NiCl adsorbed on Ni-terminated δ-Ni2Si(100) (axes b < a < c) precovered with 22.9 Ni per nm², 1.05 nm² surface supercell
functional: rev-vdW-DF2
shortest bond from adsorbate Ni to surface Ni: 2.37 Å
shortest bond from adsorbate Cl to surface Ni: 2.21 Å
Ni-Cl bond length within the adsorbate: 2.19 Å